PBEsol on r²SCAN geometries gives Bi-for-Ru substitution in amorphous Ru50Ta50 (mean across local environments, one per site) (remark: not checked against measurements; a learned potential made the glass; some hops differ from the host atom's; only 1 site gave a value; sites were chosen for an easy hop of the host's atom) a binding energy to a neighbouring Ru vacancy (positive if they attract) of 0.44 eV. PBEsol on r²SCAN geometries predicts that Ti-for-Ru substitution in amorphous Ru72B28 (mean across local environments, one per site) (remark: not checked against measurements; a learned potential made the glass; some hops differ from the host atom's; only 1 site gave a value; sites were chosen for an easy hop of the host's atom) has a binding energy to a neighbouring Ru vacancy (positive if they attract) of -0.02 eV. PBEsol on r²SCAN geometries predicts that Be-for-Ru substitution in amorphous Ru37Ta37N26 (mean across local environments, one per site) (remark: not checked against measurements; a learned potential made the glass; only 1 site gave a value; sites were chosen for an easy hop of the host's atom) has a binding energy to a neighbouring Ru vacancy (positive if they attract) of 0.51 eV and an activation energy of the vacancy hop relative to Ru's own (barrier difference less binding) of -1.27 eV. r2SCAN meta-GGA gives Ga on Ru's site in amorphous Ru50Ti50 (mean over sites) (remark: not checked against measurements; a learned potential made the glass; sites were chosen for an easy hop of the host's atom) a binding energy to a neighbouring Ru vacancy (positive if they attract) of -0.07 eV and a barrier to hop into a neighbouring Ru vacancy of 0.51 eV. PBEsol on r²SCAN geometries gives Zn-for-Ru substitution in amorphous Ru50Zr50 (mean across local environments, one per site) (remark: not checked against measurements; a learned potential made the glass; some hops differ from the host atom's; sites were chosen for an easy hop of the host's atom) a binding energy to a neighbouring Ru vacancy (positive if they attract) of -0.13 eV. RPBE on r²SCAN geometries gives Li-for-Ru substitution in amorphous Ru50Zr50 (mean across local environments, one per site) (remark: not checked against measurements; a learned potential made the glass; sites were chosen for an easy hop of the host's atom) a binding energy to a neighbouring Ru vacancy (positive if they attract) of -0.10 eV. PBEsol on r²SCAN geometries predicts that K-for-Ru substitution in amorphous Ru37Ta37N26 (mean across local environments, one per site) (remark: not checked against measurements; a learned potential made the glass; some hops differ from the host atom's; only 1 site gave a value; sites were chosen for an easy hop of the host's atom) has a binding energy to a neighbouring Ru vacancy (positive if they attract) of 0.84 eV. PBEsol on r²SCAN geometries gives Pt-for-Ru substitution in amorphous Ru80P20 (mean across local environments, one per site) (remark: not checked against measurements; a learned potential made the glass; sites were chosen for an easy hop of the host's atom) a binding energy to a neighbouring Ru vacancy (positive if they attract) of 0.25 eV and a barrier to hop into a neighbouring Ru vacancy of 0.97 eV.